We ran SevenNet-0+D3(BJ) (machine-learned potential) on copper indium aluminum oxide (Cu2InAlO4) (C2/m) (remark: without LO-TO splitting) and found that its highest optical phonon frequency at Γ is 686 cm-1.
We ran PBE+D2 on gray tin (Sn) (remark: doubtful) and found that its electronic density of states near the Fermi level (within about 0.2 eV) is 0.056 states/eV per atom.